With PET-OMAD-S (machine-learned potential), we obtain for NbSiC2 [P-4m2] a C44 of 42.78 GPa, a Poisson's ratio ν_H in the Hill approximation of 0.365, a longitudinal wave velocity of the polycrystalline aggregate of 7.513 km/s, a transverse acoustic velocity v_T in polycrystalline form of 3.468 km/s and a θ_D from elastic constants of 505.6 K.
With PBEsol+D3, we obtain for zinc-blende AlP a CBM effective mass of 0.31 m0.
With LDA, we obtain for B3 AlAs (at 6 GPa) a hole effective mass (harmonic mean over directions) of 0.252 m0.
With GGA-PBEsol, we obtain for TaRuBa2O6 [Fm-3m] a net magnetic moment μ of 0.10 Bohr magnetons per atom.